Computed values

Zr<sub>2</sub>Ru<sub>5</sub>SiB<sub>2</sub> [P4/mbm, tetragonal]
functional: r2SCAN
W<sub>adh</sub> with Cu(111) (DFT, r²SCAN): 3.27 J/m²
ratio of work of adhesion to work of cohesion for the interface with Cu(111) (DFT-r2SCAN): 1.042

CrB-type ScSi
functional: r2SCAN
W<sub>adh</sub> with Cu(111) (DFT, r²SCAN): 1.96 J/m²
interfacial energy with Cu(111) (r2SCAN): 0.82 J/m²
ratio of work of adhesion to work of cohesion for the interface with Cu(111) (DFT-r2SCAN): 0.626